DFT results

Substitutional sulfur on the oxygen site (S_{O}) in baddeleyite (ZrO₂) (charge -1, spin 1/2, on the O site with 3 Zr at a mean 2.09 Å, about C1 symmetry, nucleus: Zr with 6 O at 2.15 to 2.29 Å and 1 S at 2.42 Å, with the most spin) was studied in HSE06 (remark: hardly checked against measurements for such a metal; the orbital term is left out, and may be large; the isotropic part lacks core polarization), where its ⁹¹Zr anisotropic hyperfine coupling constant b (A∥ = a + 2b) equals 9.69 MHz.

Sc on Hf's site next to Si on Hf's site in HfZrO4 (space group Pc) (polar orthorhombic phase, Hf and Zr in alternate (001) planes, charge 0, spin 1/2, about C1 symmetry, nucleus: Zr with 7 O at 2.01 to 2.50 Å, 2.5 Å from the atom with the most spin) was studied in PBEsol on HSE06 geometries (remark: a lower, rearranged state exists; the isotropic part lacks core polarization), where its ⁹¹Zr anisotropic hyperfine coupling constant b (A∥ = a + 2b) equals -0.43 MHz.